Calculated properties

We ran r²SCAN+rVV10 on the etch step HF(g) → F (on 1 W) + H (on 1 O) (HF splitting its H-F bond, starting over W and O) on pristine monoclinic WO<sub>3</sub>(001) (1.08 nm² cell) and found that its q<sub>Bader</sub>(O, reacting atom) at the TS is -1.01 e.
When the reaction O-H* + WF6 → O-WF5* + HF (first ligand exchange) on tetragonal α-cristobalite SiO<sub>2</sub>(101), 2.4 OSiMe3 nm⁻² plus 2.4 OH nm⁻² (1.63 nm² cell) is calculated with r²SCAN+rVV10 (remark: charges from the smooth valence density), the Bader partial charge q of the O reaction center in the transition state is -1.37 e, the Bader partial charge q of the H reaction center in the transition state is 0.71 e, the Bader partial charge q of the W reaction center in the transition state is 3.37 e and the Bader partial charge q of the F reaction center in the transition state is -0.71 e.
When the reaction ZnEt2 → ZnEt* + Et* (dissociative adsorption) on bare wurtzite ZnO(10-10) (1.34 nm² cell) is calculated with r²SCAN+rVV10, the Bader charge of reacting O (TS) is -1.26 e and the Bader charge of reacting C (TS) is -0.36 e.